{"compound": "tetragonal Ti₄H₅", "space_group": "P4̄2m", "system": "neutral Va_H (site 1 of 3), 36-atom supercell", "method": "DFT-PBE", "mean outward shift of the defect site's first shell of neighbours [Å]": -0.043, "largest shift of a host atom [Å]": 0.084}
{"compound": "cubic Ti₃InN₄", "space_group": "Pm3̄m", "system": "neutral Ti_In, 32-atom supercell", "method": "DFT-PBEsol", "mean outward shift of the defect site's first shell of neighbours [Å]": -0.064, "largest shift of a host atom [Å]": 0.086}
{"compound": "trigonal CaBe₂As₂", "space_group": "P3̄m1", "system": "neutral Va_As, 45-atom supercell", "method": "DFT-r2SCAN", "mean outward shift of the defect site's first shell of neighbours [Å]": 0.038, "largest shift of a host atom [Å]": 0.250}
{"compound": "TiSiN2O", "space_group": "Cc", "system": "neutral Ti vacancy, 40-atom cell", "method": "DFT-PBEsol", "mean outward shift of the defect site's first shell of neighbours [Å]": 0.224, "largest shift of a host atom [Å]": 0.788}
{"compound": "tetragonal BaMg₄Si₃", "space_group": "P4/mmm", "system": "neutral Va_Si (8-fold site), 32-atom supercell", "method": "DFT-PBE", "mean outward shift of the defect site's first shell of neighbours [Å]": -0.032, "largest shift of a host atom [Å]": 0.034}
{"compound": "W3MoS8", "space_group": "P-6m2", "system": "neutral Mo-on-W antisite (site 1 of 2), 48-atom cell", "method": "PBE+D3(BJ)", "mean outward shift of the defect site's first shell of neighbours [Å]": -0.002, "largest shift of a host atom [Å]": 0.005}
{"compound": "Pt2Si3", "space_group": "P63/mmc", "system": "neutral Pt-on-Si antisite (4-fold site), 30-atom cell", "method": "DFT-PBE", "mean outward shift of the defect site's first shell of neighbours [Å]": 0.376, "largest shift of a host atom [Å]": 0.499}
{"compound": "monoclinic MoSeTe", "space_group": "Cm", "system": "neutral Va_Te (site 4 of 4), 24-atom supercell", "method": "r2SCAN+rVV10", "mean outward shift of the defect site's first shell of neighbours [Å]": -0.066, "largest shift of a host atom [Å]": 0.071}
{"compound": "orthorhombic NbWTi₂O₈", "space_group": "Cmmm", "system": "neutral Va_O (next to 1 Nb, 1 Ti and 1 W), 24-atom supercell", "method": "DFT-PBEsol", "mean outward shift of the defect site's first shell of neighbours [Å]": -0.091, "largest shift of a host atom [Å]": 0.191}
{"compound": "hexagonal ZrSSe", "space_group": "P6̄m2", "system": "neutral Va_Se, 24-atom supercell", "method": "PBE+D3(BJ)", "mean outward shift of the defect site's first shell of neighbours [Å]": 0.232, "largest shift of a host atom [Å]": 0.528}
{"compound": "tetragonal ZnIn₂Se₄", "space_group": "I4̄", "system": "neutral In_Zn, 35-atom supercell", "method": "DFT-PBEsol", "mean outward shift of the defect site's first shell of neighbours [Å]": 0.165, "largest shift of a host atom [Å]": 0.166}
{"compound": "tetragonal Sc₂Pd₃Al₃", "space_group": "P4̄m2", "system": "neutral Al_Sc (next to 4 Al and 8 Pd), 32-atom supercell", "method": "DFT-PBEsol", "mean outward shift of the defect site's first shell of neighbours [Å]": -0.061, "largest shift of a host atom [Å]": 0.090}
{"compound": "LiMnNbO4", "space_group": "P4322", "system": "neutral Li-on-Mn antisite, 28-atom cell", "method": "DFT-PBE", "mean outward shift of the defect site's first shell of neighbours [Å]": 0.032, "largest shift of a host atom [Å]": 0.194}
{"compound": "InN", "space_group": "F-43m", "system": "neutral N vacancy, 32-atom cell", "method": "DFT-PBEsol", "mean outward shift of the defect site's first shell of neighbours [Å]": -0.046, "largest shift of a host atom [Å]": 0.046}
{"compound": "face-centered cubic K", "system": "neutral Va_K, 27-atom supercell", "method": "DFT-PBEsol", "mean outward shift of the defect site's first shell of neighbours [Å]": -0.044, "largest shift of a host atom [Å]": 0.044}
{"compound": "trigonal K₂Sb₂ZrS₆", "space_group": "P3̄", "system": "neutral Va_Sb, 33-atom supercell", "method": "DFT-PBEsol", "mean outward shift of the defect site's first shell of neighbours [Å]": 0.272, "largest shift of a host atom [Å]": 0.543}
{"compound": "rhombohedral ZnSiPAs", "space_group": "R3m", "system": "neutral As_P, 28-atom supercell", "method": "DFT (LDA)", "mean outward shift of the defect site's first shell of neighbours [Å]": 0.071, "largest shift of a host atom [Å]": 0.084}
{"compound": "trigonal ordered Sc₀.₅In₀.₅N", "space_group": "P3̄m1", "system": "neutral Va_Sc (site 1 of 2), 36-atom supercell", "method": "DFT-PBEsol", "mean outward shift of the defect site's first shell of neighbours [Å]": 0.159, "largest shift of a host atom [Å]": 0.173}
{"compound": "rhombohedral YInO₃", "space_group": "R32", "system": "neutral Va_Y, 30-atom supercell", "method": "DFT-r2SCAN", "mean outward shift of the defect site's first shell of neighbours [Å]": 0.148, "largest shift of a host atom [Å]": 0.297}
{"compound": "tetragonal Pb₂AlNbO₆", "space_group": "P4/mmm", "system": "neutral Va_Al, 40-atom supercell", "method": "DFT (LDA)", "mean outward shift of the defect site's first shell of neighbours [Å]": 0.132, "largest shift of a host atom [Å]": 0.283}
{"compound": "WMo3Se8", "space_group": "Pmm2", "system": "neutral Mo-on-Se antisite (site 4 of 4), 24-atom cell", "method": "r2SCAN+rVV10", "mean outward shift of the defect site's first shell of neighbours [Å]": -0.056, "largest shift of a host atom [Å]": 0.066}
{"compound": "monoclinic ordered Hg₀.₂Zn₀.₈Te", "space_group": "Cm", "system": "neutral Va_Zn (site 4 of 4), 30-atom supercell", "method": "DFT-PBE", "mean outward shift of the defect site's first shell of neighbours [Å]": -0.116, "largest shift of a host atom [Å]": 0.144}
{"compound": "tetragonal ordered Cd₀.₅Zn₀.₅Te", "space_group": "P4̄m2", "system": "neutral Va_Te, 32-atom supercell", "method": "DFT-PBEsol", "mean outward shift of the defect site's first shell of neighbours [Å]": -0.113, "largest shift of a host atom [Å]": 0.853}
{"compound": "Ag5SnPbO6", "space_group": "P312", "system": "neutral O vacancy, 26-atom cell", "method": "DFT-r2SCAN", "mean outward shift of the defect site's first shell of neighbours [Å]": -0.080, "largest shift of a host atom [Å]": 0.428}
{"compound": "triclinic Al₃P₂As", "space_group": "P1", "system": "neutral Va_P (site 4 of 4), 24-atom supercell", "method": "DFT-PBE", "mean outward shift of the defect site's first shell of neighbours [Å]": -0.122, "largest shift of a host atom [Å]": 0.399}
{"compound": "trigonal Sc₂Ge₂Te₅", "space_group": "P3̄m1", "system": "neutral Va_Te (next to 3 Ge and 3 Sc), 36-atom supercell", "method": "rev-vdW-DF2", "mean outward shift of the defect site's first shell of neighbours [Å]": -0.198, "largest shift of a host atom [Å]": 0.576}
{"compound": "cubic Sr₄SiIBr₃", "space_group": "P4̄3m", "system": "neutral Va_Sr, 36-atom supercell", "method": "DFT (LDA)", "mean outward shift of the defect site's first shell of neighbours [Å]": 0.935, "largest shift of a host atom [Å]": 2.472}
{"compound": "monoclinic ordered NbAs₀.₃₇₅P₀.₆₂₅", "space_group": "Cm", "system": "neutral P_Nb (site 7 of 8), 32-atom supercell", "method": "DFT-r2SCAN", "mean outward shift of the defect site's first shell of neighbours [Å]": 0.026, "largest shift of a host atom [Å]": 0.121}
{"compound": "trigonal ordered InP₀.₅Sb₀.₅", "space_group": "P3m1", "system": "neutral In_Sb (site 2 of 2), 32-atom supercell", "method": "DFT-r2SCAN", "mean outward shift of the defect site's first shell of neighbours [Å]": -0.031, "largest shift of a host atom [Å]": 0.121}
{"compound": "orthorhombic Fe₃CoB₂", "space_group": "Fmm2", "system": "neutral Va_Fe (next to 4 B, 4 Co and 7 Fe), 36-atom supercell", "method": "DFT-PBE", "mean outward shift of the defect site's first shell of neighbours [Å]": -0.039, "largest shift of a host atom [Å]": 0.150}
{"compound": "tetragonal ordered Al₀.₅Ga₀.₅F₃", "space_group": "P4/mmm", "system": "neutral Va_Al, 32-atom supercell", "method": "DFT-PBEsol", "mean outward shift of the defect site's first shell of neighbours [Å]": 0.006, "largest shift of a host atom [Å]": 0.061}
{"compound": "trigonal ZrNbN₂", "space_group": "P3m1", "system": "neutral Zr_Nb, 36-atom supercell", "method": "DFT-PBEsol", "mean outward shift of the defect site's first shell of neighbours [Å]": 0.044, "largest shift of a host atom [Å]": 0.046}